DFT results

production of SH⁻ plus SiH by dissociative attachment of a free electron to vapor-phase SiH(SH) by PBE0-D3(BJ)//ωB97X-D3(BJ) (remark: not checked against measurements) => thermochemical threshold energy at 0 K 1.62 eV
gaseous Si(O)H, name: hydridooxosilicon by binary-encounter-Bethe (BEB) theory on Hartree-Fock orbitals with an ωB97M-V threshold (remark: not checked against measurements) => electron energy at the peak of the ionization cross section 74 eV
Si on the Al site at the coincidence interface between NiAl(110) and O-terminated α-quartz SiO2(0001), 1 solute per 1.74 nm², 15:8 surface unit cell match, twist angle 30°, SiO2 strain 2.9% and 0.8% by r2SCAN (remark: not checked against measurements; an idealized interface, with no sites tried inside the SiO2; the partner has distorted; the conductor would break within itself first; the fracture surfaces are metastable; the bare oxygen-rich face may have a lower form) => free-surface segregation energy from a substitutional site in bulk NiAl (negative if bound) (solute on the NiAl fracture surface) -0.46 eV
Q³ α-cristobalite SiO2(101) surface (4.9 SiOH nm⁻²), band of the O-H stretch of hydrogen-bonded OH bonded to Si (one mode per cell) at the reacting site after the step Hf-O-H* + ZrCl4 → Hf-O-ZrCl3* + HCl (earlier: HfCl4 binds at O-H and loses Cl as HCl, then H2O replaces the grafted group's Cl with OH, releasing HCl (three times)), cell covering 1.6 square nanometres by PBEsol (remark: such values missed their lab check in r2SCAN+rVV10; the product may have lower forms) => harmonic wavenumber 3299 cm-1